Simulation summary

Calculations on Ti9Sc2Al25 (Immm) (middle pair) with r2SCAN yield a d_min(Sc–Sc) of 3.828 Å.